Simulation summary

the reaction AlCl3* → AlCl2* + Cl* on Al-terminated γ-TiAl(110) precovered with 6.6 I per nm² (surface cell area 1.37 nm²) was studied in r2SCAN+rVV10//rev-vdW-DF2 (remark: the same calculation in rev-vdW-DF2 missed its lab check on clean surfaces' barriers; the barrier may be far too high, as the path may not begin at the reactant's lowest pose; the surface itself rearranges; may include a further rebuilding of the surface; the slab's lower magnetic state isn't used; it binds differently on the clean surface), where its energy of the transition state less that on the clean surface, both relative to the gas equals 1.91 eV.
the reaction AlH3(N(CH3)3)* → AlH2(N(CH3)3)* + H* on Al/Ni-terminated NiAl(110) precovered with 2.4 dmap per nm² (1.64 nm² cell, dmap: 1-dimethylamino-2-propoxide) was studied in r2SCAN+rVV10//rev-vdW-DF2 (remark: the same calculation in rev-vdW-DF2 missed its lab check on clean surfaces' barriers; the layer has a lower arrangement that the search missed; the clean surface's cell may differ in width), where its energy of the transition state less that on the clean surface, both relative to the gas equals 0.29 eV.
the reaction Ni(iPr-amd)2* → Ni(CH3CH(CH3)NC(CH2)NCH(CH3)CH3)(iPr-amd)* + H* on Ni/Si-terminated NiSi(111) precovered with 7.8 Ni per nm² (1.54 nm² cell, iPr-amd: N,N'-diisopropylacetamidinate) was studied in r2SCAN+rVV10//rev-vdW-DF2 (remark: the same calculation in rev-vdW-DF2 missed its lab check on clean surfaces' barriers; the surface itself rearranges; close to its periodic image, so may depend on the cell's size; the clean surface was searched harder than the layer; it binds differently on the clean surface), where its energy of the transition state less that on the clean surface, both relative to the gas equals -1.16 eV.
Within optB88-vdW//rev-vdW-DF2, the reaction HCOOH* → HCO* + OH* on Ru(0001) precovered with 1.9 chd per nm² (1.59 nm² cell, chd: 1,3-cyclohexadiene) (remark: the same calculation in rev-vdW-DF2 missed its lab check on clean surfaces' barriers; the clean surface's cell may differ in width) is found to have an energy of the transition state less that on the clean surface, both relative to the gas of -0.02 eV.